At the r²SCAN level, tetragonal Sr3Zn2Ga in P4/mmm shows a nearest neighbours (Sr–Ga) of 3.35 Å and a nearest neighbours (Sr–Zn) of 3.36 Å.
According to r²SCAN+rVV10, monoclinic RbK2In3Br6 in C2/m has a nearest neighbours (In–Br) of 3.18 Å, a nearest neighbours (K–Br) of 3.23 Å and a nearest neighbours (Rb–Br) of 3.35 Å.
According to r²SCAN, cubic Fr2RbAsF6 in Fm-3m has a nearest neighbours (As–F) of 2.06 Å, a nearest neighbours (Rb–F) of 2.69 Å and a nearest neighbours (Fr–F) of 3.37 Å.
According to r²SCAN, tetragonal Sc2CoPd in P4/mmm has a nearest neighbours (Sc–Co) of 2.80 Å and a nearest neighbours (Sc–Pd) of 2.80 Å.
According to r²SCAN+U, tetragonal CeTaO4 in I41/a has a nearest neighbours (Ta–O) of 1.87 Å and a nearest neighbours (Ce–O) of 2.48 Å.
According to r²SCAN, monoclinic Y2Co in C2/m has a nearest neighbours (Y–Co) of 2.83 Å.
At the r²SCAN level, monoclinic Pt2Ag7Au2 in C2/m shows a nearest neighbours (Ag–Ag) of 2.71 Å, a nearest neighbours (Pt–Pt) of 2.75 Å, a nearest neighbours (Pt–Ag) of 2.76 Å, a nearest neighbours (Ag–Au) of 2.79 Å and a nearest neighbours (Au–Au) of 2.79 Å.
According to r²SCAN+rVV10, CsBiGeI6 in P312 has a nearest neighbours (Ge–I) of 3.00 Å, a nearest neighbours (Bi–I) of 3.08 Å and a nearest neighbours (Cs–I) of 3.76 Å.
At the r²SCAN level, tetragonal AgAu12Zn3 in P4/mmm shows a nearest neighbours (Au–Zn) of 2.82 Å, a nearest neighbours (Au–Au) of 2.85 Å and a nearest neighbours (Ag–Au) of 2.88 Å.
At the r²SCAN level, tetragonal Pd3Sb in I4/mmm shows a nearest neighbours (Pd–Sb) of 2.79 Å and a nearest neighbours (Pd–Pd) of 2.80 Å.
At the r²SCAN level, monoclinic V2Pd8Zn in C2/m shows a nearest neighbours (V–Pd) of 2.64 Å and a nearest neighbours (Pd–Zn) of 2.66 Å.
At the r²SCAN+rVV10 level, tetragonal RbInBr2 in P4/mmm shows a nearest neighbours (In–Br) of 3.34 Å and a nearest neighbours (Rb–Br) of 3.34 Å.